Computed values

| Crystal | Space group | Method | Relative change in magnetic moment per unit volumetric strain, (dM/M)/(dV/V) | Bulk modulus of elasticity [GPa] |
|---|---|---|---|---|
| CoPt5 | C2/m | r2SCAN | 0.45 | 249 |
| Ca8ZnSn2 | C2/m | r2SCAN | 2.98 | 24.3 |
| V4FeNi5 | P4/mmm | r2SCAN | 0.69 | 217 |
| BaRhO2 | Cmcm | r2SCAN | 0.40 | 84.6 |